r²SCAN+rVV10 predicts that an isolated MgO(210) slab of 14 cation planes built from the B1 (Fm-3m) phase (bare) (remark: not checked against measurements) has a surface stress along the cell's 4.19 Å edge (positive if tensile) of 4.89 N/m, a surface stress perpendicular to the cell's 4.19 Å edge (positive if tensile) of -1.80 N/m and a magnitude of the shear surface stress along the cell's 4.19 Å edge of 0.00 N/m.